- FeNi₂S₄ (space group No. 227): r2SCAN mean Bader basin volume (Ni) 9.6 Å³, mean Bader basin volume (Fe) 12.2 Å³, mean Bader basin volume (S) 20.1 Å³
- In₃Y₅Ca (space group No. 193): r2SCAN mean Bader basin volume (Ca) 16.4 Å³, mean Bader basin volume (Y) 20.8 Å³, mean Bader basin volume (In) 45.8 Å³
- GaTa₃Si (space group No. 65): r2SCAN mean Bader basin volume (Ta) 15.9 Å³, mean Bader basin volume (Ga) 16.1 Å³, mean Bader basin volume (Si) 16.1 Å³
- Ta₉Co₂S₆ (space group No. 189): r2SCAN mean Bader basin volume (Co) 15.1 Å³, mean Bader basin volume (Ta) 14.7 Å³, mean Bader basin volume (S) 22.1 Å³
- PtBaSb (space group No. 109): r2SCAN+rVV10 mean Bader basin volume (Ba) 26.3 Å³, mean Bader basin volume (Pt) 30.0 Å³, mean Bader basin volume (Sb) 29.8 Å³
- Ru₃VTi₄ (space group No. 47): r2SCAN mean Bader basin volume (Ti) 9.9 Å³, mean Bader basin volume (V) 15.1 Å³, mean Bader basin volume (Ru) 21.1 Å³
- Mg₄Ba₉H (space group No. 87): r2SCAN mean Bader basin volume (Ba) 42.5 Å³, mean Bader basin volume (Mg) 61.7 Å³, mean Bader basin volume (H) 16.5 Å³
- Au₁₂Cu₃V (space group No. 123): r2SCAN mean Bader basin volume (V) 10.8 Å³, mean Bader basin volume (Cu) 11.6 Å³, mean Bader basin volume (Au) 18.0 Å³